First-principles data

LAK on r²SCAN geometries predicts that an O atom (bonded to 1 In, 1 Ga and 1 Zn; to 1 In, 1 Ga and 2 Zn without the defect; 3.69 Å from the defect) at interstitial H (charge -1; as a hydroxyl; nearest metals Zn at 2.3 Å, Zn at 2.4 Å, In at 2.7 Å, In at 2.7 Å and In at 3.1 Å) in a-In–Ga–Zn–O with cation ratio In:Ga:Zn = 5:1:6 (remark: such values missed their lab check; a learned potential made the glass; metals trap two of the electrons, and in HSE06 such forms are almost never as stable as charge +1; includes a lasting rearrangement of the glass) has a quadrupole coupling C_Q of ¹⁷O of 3.30 MHz.
HSE06 on r²SCAN geometries gives an O atom (bonded to 2 In and 2 Zn; 2.88 Å from the defect) at interstitial H (charge -1; as H on metal; nearest metals In at 1.9 Å, Zn at 1.9 Å, Zn at 2.5 Å, In at 3.2 Å and In at 3.3 Å) in amorphous phase of InGaZnO$_4$ (3 K/ps quench) (remark: such values missed their lab check; a learned potential made the glass; usually not the lowest form at this charge; includes a lasting rearrangement of the glass) a quadrupole coupling C_Q of ¹⁷O of 3.65 MHz.